Compound; Symmetry; System; Functional; Nearest-neighbor Cd-N distance (charge state +1) [Å]; off-centre displacement of the Cd atom at charge +1 [Å]; Nearest-neighbor Cd-Si distance (charge state 0) [Å]; off-centre displacement of the Cd atom at charge 0 [Å]; Nearest-neighbor Cd-N distance (charge state -2) [Å]; off-centre displacement of the Cd atom at charge -2 [Å]
Si2CN4; Aea2; Cd on C's site; DD-RSH-CAM; 2.31; 1.17; 2.72; 0.39; 2.00; 0.89